First-principles data

W<sub>4</sub>Mo<sub>3</sub> (space group R-3m, No. 166) (-1.2% equibiaxial strain in (0001)) was studied in DFT-r2SCAN, where its lattice constant a equals 4.418 Å, its lattice constant c equals 19.37 Å, its density equals 15.57 g/cm³, its mean distance to the nearest neighbour equals 2.711 Å, its shortest distance from Mo to its first shell of neighbours equals 2.710 Å and its longest distance from Mo to its first shell of neighbours equals 2.770 Å.
AgCdGaTe<sub>2</sub>Se (space group Cc, No. 9) (+3% biaxial strain in (100), no Poisson relaxation) was studied in DFT-PBEsol (remark: doubtful: two programs disagree under PBEsol), where its energy relative to the unstrained cell equals 17.11 meV/atom.